Computed values

According to r²SCAN on HSE06 geometries, O on As's site next to Si on As's site in zinc-blende GaAs (F-43m) (charge -1, spin 1/2, about C1 symmetry, nucleus: As with 4 Ga at 2.44 to 2.46 Å, 2.46 Å from the atom with the most spin) (remark: this charge is never the stable one; the isotropic part lacks core polarization; in a test radical the isotropic part was over 25% off the all-electron value) has an isotropic ⁷⁵As hyperfine coupling a of 98.7 MHz and an axial ⁷⁵As hyperfine coupling b (A∥ = a + 2b) of 15.7 MHz.